Computed values

compound; space group; system; theory; remark; result
KSn2Cl5; I4/mcm; positive charge carriers (holes); HSE06 with spin–orbit coupling; -; "absolute Seebeck coefficient S(T = 600 K) at doping level N = 1e+18 cm⁻³ 720 uV/K; absolute Seebeck coefficient S(T = 600 K) at doping level N = 1e+19 cm⁻³ 521 uV/K; absolute Seebeck coefficient S(T = 600 K) at doping level N = 1e+20 cm⁻³ 323 uV/K; absolute Seebeck coefficient S(T = 600 K) at doping level N = 1e+21 cm⁻³ 129 uV/K"
Cd(CH4N2S)2(SCN)2; P-1; CB electrons; HSE06 with spin–orbit coupling; -; "absolute Seebeck coefficient S(T = 600 K) at doping level N = 1e+18 cm⁻³ -735 uV/K; absolute Seebeck coefficient S(T = 600 K) at doping level N = 1e+19 cm⁻³ -537 uV/K; absolute Seebeck coefficient S(T = 600 K) at doping level N = 1e+20 cm⁻³ -340 uV/K; absolute Seebeck coefficient S(T = 600 K) at doping level N = 1e+21 cm⁻³ -147 uV/K"
lautite (CuAsS); Pnma; electrons; HSE06 with spin–orbit coupling; -; "absolute Seebeck coefficient S(T = 600 K) at doping level N = 1e+18 cm⁻³ -557 uV/K; absolute Seebeck coefficient S(T = 600 K) at doping level N = 1e+19 cm⁻³ -393 uV/K; absolute Seebeck coefficient S(T = 600 K) at doping level N = 1e+20 cm⁻³ -216 uV/K; absolute Seebeck coefficient S(T = 600 K) at doping level N = 1e+21 cm⁻³ -67 uV/K"
CdSbS2Br; C2/m; CB electrons; r2SCAN with spin–orbit coupling; -; "absolute Seebeck coefficient S(T = 600 K) at doping level N = 1e+18 cm⁻³ -614 uV/K; absolute Seebeck coefficient S(T = 600 K) at doping level N = 1e+19 cm⁻³ -416 uV/K; absolute Seebeck coefficient S(T = 600 K) at doping level N = 1e+20 cm⁻³ -222 uV/K; absolute Seebeck coefficient S(T = 600 K) at doping level N = 1e+21 cm⁻³ -33 uV/K"
Zr2NiRuBi2; I-42d; CB electrons; r2SCAN with spin–orbit coupling; The undoped crystal's own electrons and holes change the coefficient by 10 μV/K or more up to 10¹⁸ per cm³ at 600 K and up to 10¹⁹ at 900 K, and the second set's often at heavier doping and lower temperature too. Those values hang on the gap, and on giving electrons and holes the same relaxation time. HSE06 gives these bands a gap of 0.67 eV; "absolute Seebeck coefficient S(T = 600 K) at doping level N = 1e+18 cm⁻³ -414 uV/K; absolute Seebeck coefficient S(T = 600 K) at doping level N = 1e+19 cm⁻³ -407 uV/K; absolute Seebeck coefficient S(T = 600 K) at doping level N = 1e+20 cm⁻³ -220 uV/K; absolute Seebeck coefficient S(T = 600 K) at doping level N = 1e+21 cm⁻³ -74 uV/K"
BiZrO4; P-1; CB electrons; HSE06 with spin–orbit coupling; -; "absolute Seebeck coefficient S(T = 600 K) at doping level N = 1e+18 cm⁻³ -595 uV/K; absolute Seebeck coefficient S(T = 600 K) at doping level N = 1e+19 cm⁻³ -397 uV/K; absolute Seebeck coefficient S(T = 600 K) at doping level N = 1e+20 cm⁻³ -207 uV/K; absolute Seebeck coefficient S(T = 600 K) at doping level N = 1e+21 cm⁻³ -58 uV/K"
ErAgSi; P-62m; CB electrons; r2SCAN with spin–orbit coupling; The undoped crystal's own electrons and holes change the coefficient by 10 μV/K or more up to 10²⁰ per cm³ at 300 K, up to 10²¹ at 600 K and up to 10²¹ at 900 K, and the second set's often at heavier doping and lower temperature too. Those values hang on the overlap, and on giving electrons and holes the same relaxation time. r2SCAN can close a real gap. In the DFT code and without spin-orbit coupling, HSE06 gives these bands no gap; "absolute Seebeck coefficient S(T = 600 K) at doping level N = 1e+18 cm⁻³ -15 uV/K; absolute Seebeck coefficient S(T = 600 K) at doping level N = 1e+19 cm⁻³ -15 uV/K; absolute Seebeck coefficient S(T = 600 K) at doping level N = 1e+20 cm⁻³ -19 uV/K; absolute Seebeck coefficient S(T = 600 K) at doping level N = 1e+21 cm⁻³ -28 uV/K"
BiMgO3; R3; positive charge carriers (holes); r2SCAN with spin–orbit coupling; The undoped crystal's own electrons and holes change the coefficient by 10 μV/K or more up to 10¹⁸ per cm³ at 900 K, and the second set's often at heavier doping and lower temperature too. Those values hang on the gap, and on giving electrons and holes the same relaxation time. r2SCAN usually makes a gap too narrow. HSE06 gives these bands a gap of 1.97 eV; "absolute Seebeck coefficient S(T = 600 K) at doping level N = 1e+18 cm⁻³ 757 uV/K; absolute Seebeck coefficient S(T = 600 K) at doping level N = 1e+19 cm⁻³ 558 uV/K; absolute Seebeck coefficient S(T = 600 K) at doping level N = 1e+20 cm⁻³ 360 uV/K; absolute Seebeck coefficient S(T = 600 K) at doping level N = 1e+21 cm⁻³ 164 uV/K"
Bi2OS2; P4/nmm; CB electrons; r2SCAN with spin–orbit coupling; The undoped crystal's own electrons and holes change the coefficient by 10 μV/K or more up to 10¹⁸ per cm³ at 600 K and up to 10¹⁹ at 900 K, and the second set's often at heavier doping and lower temperature too. Those values hang on the gap, and on giving electrons and holes the same relaxation time. r2SCAN usually makes a gap too narrow. HSE06 gives these bands a gap of 0.64 eV; "absolute Seebeck coefficient S(T = 600 K) at doping level N = 1e+18 cm⁻³ -335 uV/K; absolute Seebeck coefficient S(T = 600 K) at doping level N = 1e+19 cm⁻³ -334 uV/K; absolute Seebeck coefficient S(T = 600 K) at doping level N = 1e+20 cm⁻³ -146 uV/K; absolute Seebeck coefficient S(T = 600 K) at doping level N = 1e+21 cm⁻³ -44 uV/K"
Na2SiO3; Cmc21; holes; r2SCAN with spin–orbit coupling; -; "absolute Seebeck coefficient S(T = 600 K) at doping level N = 1e+18 cm⁻³ 839 uV/K; absolute Seebeck coefficient S(T = 600 K) at doping level N = 1e+19 cm⁻³ 641 uV/K; absolute Seebeck coefficient S(T = 600 K) at doping level N = 1e+20 cm⁻³ 442 uV/K; absolute Seebeck coefficient S(T = 600 K) at doping level N = 1e+21 cm⁻³ 245 uV/K"
Ba2Sn; Pnma; positive charge carriers (holes); r2SCAN with spin–orbit coupling; The undoped crystal's own electrons and holes change the coefficient by 10 μV/K or more up to 10¹⁹ per cm³ at 600 K and up to 10²⁰ at 900 K, and the second set's often at heavier doping and lower temperature too. Those values, of which some even have their sign reversed, hang on the gap, and on giving electrons and holes the same relaxation time. r2SCAN usually makes a gap too narrow. HSE06 gives these bands a gap of 0.38 eV; "absolute Seebeck coefficient S(T = 600 K) at doping level N = 1e+18 cm⁻³ 30 uV/K; absolute Seebeck coefficient S(T = 600 K) at doping level N = 1e+19 cm⁻³ 263 uV/K; absolute Seebeck coefficient S(T = 600 K) at doping level N = 1e+20 cm⁻³ 155 uV/K; absolute Seebeck coefficient S(T = 600 K) at doping level N = 1e+21 cm⁻³ 78 uV/K"
CaRh2B2; Fddd; CB electrons; HSE06 with spin–orbit coupling; -; "absolute Seebeck coefficient S(T = 600 K) at doping level N = 1e+18 cm⁻³ 7 uV/K; absolute Seebeck coefficient S(T = 600 K) at doping level N = 1e+19 cm⁻³ 7 uV/K; absolute Seebeck coefficient S(T = 600 K) at doping level N = 1e+20 cm⁻³ 6 uV/K; absolute Seebeck coefficient S(T = 600 K) at doping level N = 1e+21 cm⁻³ -4 uV/K"
In4SeS5; Pmmn; positive charge carriers (holes); r2SCAN with spin–orbit coupling; The undoped crystal's own electrons and holes change the coefficient by 10 μV/K or more up to 10¹⁹ per cm³ at 900 K, and the second set's often at heavier doping and lower temperature too. Those values hang on the gap, and on giving electrons and holes the same relaxation time. r2SCAN usually makes a gap too narrow. HSE06 gives these bands a gap of 1.27 eV; "absolute Seebeck coefficient S(T = 600 K) at doping level N = 1e+18 cm⁻³ 678 uV/K; absolute Seebeck coefficient S(T = 600 K) at doping level N = 1e+19 cm⁻³ 482 uV/K; absolute Seebeck coefficient S(T = 600 K) at doping level N = 1e+20 cm⁻³ 289 uV/K; absolute Seebeck coefficient S(T = 600 K) at doping level N = 1e+21 cm⁻³ 124 uV/K"
Cs2UO2Br4; P2_1/c; CB electrons; HSE06 with spin–orbit coupling; The electrons are so heavy that they may hop rather than move in bands, which the calculation assumes; "absolute Seebeck coefficient S(T = 600 K) at doping level N = 1e+18 cm⁻³ -763 uV/K; absolute Seebeck coefficient S(T = 600 K) at doping level N = 1e+19 cm⁻³ -564 uV/K; absolute Seebeck coefficient S(T = 600 K) at doping level N = 1e+20 cm⁻³ -365 uV/K; absolute Seebeck coefficient S(T = 600 K) at doping level N = 1e+21 cm⁻³ -156 uV/K"
Li2ZnSn; Fm-3m; electrons; HSE06 with spin–orbit coupling; -; "absolute Seebeck coefficient S(T = 600 K) at doping level N = 1e+18 cm⁻³ 3 uV/K; absolute Seebeck coefficient S(T = 600 K) at doping level N = 1e+19 cm⁻³ 3 uV/K; absolute Seebeck coefficient S(T = 600 K) at doping level N = 1e+20 cm⁻³ 3 uV/K; absolute Seebeck coefficient S(T = 600 K) at doping level N = 1e+21 cm⁻³ 3 uV/K"
LaAl3O6; C2/c; CB electrons; r2SCAN with spin–orbit coupling; -; "absolute Seebeck coefficient S(T = 600 K) at doping level N = 1e+18 cm⁻³ -490 uV/K; absolute Seebeck coefficient S(T = 600 K) at doping level N = 1e+19 cm⁻³ -294 uV/K; absolute Seebeck coefficient S(T = 600 K) at doping level N = 1e+20 cm⁻³ -121 uV/K"
Ba(C2H2O4)(C2O4)·2H2O; C2/c; positive charge carriers (holes); HSE06 with spin–orbit coupling; The holes are so heavy that they may hop rather than move in bands, which the calculation assumes; "absolute Seebeck coefficient S(T = 600 K) at doping level N = 1e+18 cm⁻³ 789 uV/K; absolute Seebeck coefficient S(T = 600 K) at doping level N = 1e+19 cm⁻³ 591 uV/K; absolute Seebeck coefficient S(T = 600 K) at doping level N = 1e+20 cm⁻³ 392 uV/K; absolute Seebeck coefficient S(T = 600 K) at doping level N = 1e+21 cm⁻³ 187 uV/K"
NdIrSi3; I4mm; positive charge carriers (holes); HSE06; -; "absolute Seebeck coefficient S(T = 600 K) at doping level N = 1e+18 cm⁻³ 7 uV/K; absolute Seebeck coefficient S(T = 600 K) at doping level N = 1e+19 cm⁻³ 7 uV/K; absolute Seebeck coefficient S(T = 600 K) at doping level N = 1e+20 cm⁻³ 7 uV/K; absolute Seebeck coefficient S(T = 600 K) at doping level N = 1e+21 cm⁻³ 6 uV/K"
BaSrAg2P2; P-3m1; CB electrons; r2SCAN with spin–orbit coupling; The undoped crystal's own electrons and holes change the coefficient by 10 μV/K or more up to 10¹⁹ per cm³ at 600 K and up to 10²⁰ at 900 K, and the second set's often at heavier doping and lower temperature too. Those values, of which some even have their sign reversed, hang on the gap, and on giving electrons and holes the same relaxation time. r2SCAN usually makes a gap too narrow. HSE06 gives these bands a gap of 0.72 eV; "absolute Seebeck coefficient S(T = 600 K) at doping level N = 1e+18 cm⁻³ 97 uV/K; absolute Seebeck coefficient S(T = 600 K) at doping level N = 1e+19 cm⁻³ -384 uV/K; absolute Seebeck coefficient S(T = 600 K) at doping level N = 1e+20 cm⁻³ -295 uV/K; absolute Seebeck coefficient S(T = 600 K) at doping level N = 1e+21 cm⁻³ -107 uV/K"
GaAlO3; Pna21; electrons; HSE06 with spin–orbit coupling; -; "absolute Seebeck coefficient S(T = 600 K) at doping level N = 1e+18 cm⁻³ -447 uV/K; absolute Seebeck coefficient S(T = 600 K) at doping level N = 1e+19 cm⁻³ -254 uV/K; absolute Seebeck coefficient S(T = 600 K) at doping level N = 1e+20 cm⁻³ -93 uV/K"
monoclinic Sr2ZnWO6; -; CB electrons; HSE06 with spin–orbit coupling; -; "absolute Seebeck coefficient S(T = 600 K) at doping level N = 1e+18 cm⁻³ -792 uV/K; absolute Seebeck coefficient S(T = 600 K) at doping level N = 1e+19 cm⁻³ -594 uV/K; absolute Seebeck coefficient S(T = 600 K) at doping level N = 1e+20 cm⁻³ -396 uV/K; absolute Seebeck coefficient S(T = 600 K) at doping level N = 1e+21 cm⁻³ -206 uV/K"
CaCuSF; P4/nmm; electrons; HSE06 with spin–orbit coupling; -; "absolute Seebeck coefficient S(T = 600 K) at doping level N = 1e+18 cm⁻³ -457 uV/K; absolute Seebeck coefficient S(T = 600 K) at doping level N = 1e+19 cm⁻³ -264 uV/K; absolute Seebeck coefficient S(T = 600 K) at doping level N = 1e+20 cm⁻³ -101 uV/K"
CaSn2S3; I4/mmm; positive charge carriers (holes); r2SCAN with spin–orbit coupling; The undoped crystal's own electrons and holes change the coefficient by 10 μV/K or more up to 10¹⁹ per cm³ at 600 K and up to 10¹⁹ at 900 K, and the second set's often at heavier doping and lower temperature too. Those values hang on the gap, and on giving electrons and holes the same relaxation time. r2SCAN usually makes a gap too narrow. HSE06 gives these bands a gap of 0.47 eV; "absolute Seebeck coefficient S(T = 600 K) at doping level N = 1e+18 cm⁻³ 182 uV/K; absolute Seebeck coefficient S(T = 600 K) at doping level N = 1e+19 cm⁻³ 265 uV/K; absolute Seebeck coefficient S(T = 600 K) at doping level N = 1e+20 cm⁻³ 119 uV/K"
Cs2Al2O(AsO4)2; P-1; positive charge carriers (holes); HSE06 with spin–orbit coupling; The holes are so heavy that they may hop rather than move in bands, which the calculation assumes; "absolute Seebeck coefficient S(T = 600 K) at doping level N = 1e+18 cm⁻³ 838 uV/K; absolute Seebeck coefficient S(T = 600 K) at doping level N = 1e+19 cm⁻³ 639 uV/K; absolute Seebeck coefficient S(T = 600 K) at doping level N = 1e+20 cm⁻³ 441 uV/K; absolute Seebeck coefficient S(T = 600 K) at doping level N = 1e+21 cm⁻³ 243 uV/K"
Sr3Al2Si2; Immm; positive charge carriers (holes); r2SCAN with spin–orbit coupling; The undoped crystal's own electrons and holes change the coefficient by 10 μV/K or more up to 10²¹ per cm³ at 300 K, up to 10²¹ at 600 K and up to 10²¹ at 900 K, and the second set's often at heavier doping and lower temperature too. Those values, of which some even have their sign reversed, hang on the overlap, and on giving electrons and holes the same relaxation time. r2SCAN can close a real gap. HSE06 gives these bands no gap; "absolute Seebeck coefficient S(T = 600 K) at doping level N = 1e+18 cm⁻³ -5 uV/K; absolute Seebeck coefficient S(T = 600 K) at doping level N = 1e+19 cm⁻³ -5 uV/K; absolute Seebeck coefficient S(T = 600 K) at doping level N = 1e+20 cm⁻³ -5 uV/K; absolute Seebeck coefficient S(T = 600 K) at doping level N = 1e+21 cm⁻³ -9 uV/K"
Ba3Sn2; P4_32_12; CB electrons; r2SCAN with spin–orbit coupling; The undoped crystal's own electrons and holes change the coefficient by 10 μV/K or more up to 10¹⁹ per cm³ at 600 K and up to 10²⁰ at 900 K, and the second set's often at heavier doping and lower temperature too. Those values hang on the gap, and on giving electrons and holes the same relaxation time. r2SCAN usually makes a gap too narrow. HSE06 gives these bands a gap of 0.71 eV; "absolute Seebeck coefficient S(T = 600 K) at doping level N = 1e+18 cm⁻³ -306 uV/K; absolute Seebeck coefficient S(T = 600 K) at doping level N = 1e+19 cm⁻³ -468 uV/K; absolute Seebeck coefficient S(T = 600 K) at doping level N = 1e+20 cm⁻³ -291 uV/K; absolute Seebeck coefficient S(T = 600 K) at doping level N = 1e+21 cm⁻³ -110 uV/K"
cubic Rb2KHoF6; -; CB electrons; r2SCAN with spin–orbit coupling; -; "absolute Seebeck coefficient S(T = 600 K) at doping level N = 1e+18 cm⁻³ -502 uV/K; absolute Seebeck coefficient S(T = 600 K) at doping level N = 1e+19 cm⁻³ -306 uV/K; absolute Seebeck coefficient S(T = 600 K) at doping level N = 1e+20 cm⁻³ -130 uV/K"
K2MoO2S2; C2/c; CB electrons; HSE06 with spin–orbit coupling; -; "absolute Seebeck coefficient S(T = 600 K) at doping level N = 1e+18 cm⁻³ -678 uV/K; absolute Seebeck coefficient S(T = 600 K) at doping level N = 1e+19 cm⁻³ -480 uV/K; absolute Seebeck coefficient S(T = 600 K) at doping level N = 1e+20 cm⁻³ -281 uV/K; absolute Seebeck coefficient S(T = 600 K) at doping level N = 1e+21 cm⁻³ -89 uV/K"
GaAlSe3; Cc; positive charge carriers (holes); HSE06 with spin–orbit coupling; -; "absolute Seebeck coefficient S(T = 600 K) at doping level N = 1e+18 cm⁻³ 673 uV/K; absolute Seebeck coefficient S(T = 600 K) at doping level N = 1e+19 cm⁻³ 476 uV/K; absolute Seebeck coefficient S(T = 600 K) at doping level N = 1e+20 cm⁻³ 283 uV/K; absolute Seebeck coefficient S(T = 600 K) at doping level N = 1e+21 cm⁻³ 111 uV/K"
Ag5ScF8; C2; holes; HSE06 with spin–orbit coupling; The holes are so heavy that they may hop rather than move in bands, which the calculation assumes; "absolute Seebeck coefficient S(T = 600 K) at doping level N = 1e+18 cm⁻³ 814 uV/K; absolute Seebeck coefficient S(T = 600 K) at doping level N = 1e+19 cm⁻³ 616 uV/K; absolute Seebeck coefficient S(T = 600 K) at doping level N = 1e+20 cm⁻³ 418 uV/K; absolute Seebeck coefficient S(T = 600 K) at doping level N = 1e+21 cm⁻³ 220 uV/K"
Sc2O2S; P6_3/mmc; positive charge carriers (holes); r2SCAN with spin–orbit coupling; -; "absolute Seebeck coefficient S(T = 600 K) at doping level N = 1e+18 cm⁻³ 677 uV/K; absolute Seebeck coefficient S(T = 600 K) at doping level N = 1e+19 cm⁻³ 479 uV/K; absolute Seebeck coefficient S(T = 600 K) at doping level N = 1e+20 cm⁻³ 285 uV/K; absolute Seebeck coefficient S(T = 600 K) at doping level N = 1e+21 cm⁻³ 108 uV/K"
Bi3O5; P-1; CB electrons; HSE06 with spin–orbit coupling; -; "absolute Seebeck coefficient S(T = 600 K) at doping level N = 1e+18 cm⁻³ -712 uV/K; absolute Seebeck coefficient S(T = 600 K) at doping level N = 1e+19 cm⁻³ -514 uV/K; absolute Seebeck coefficient S(T = 600 K) at doping level N = 1e+20 cm⁻³ -318 uV/K; absolute Seebeck coefficient S(T = 600 K) at doping level N = 1e+21 cm⁻³ -130 uV/K"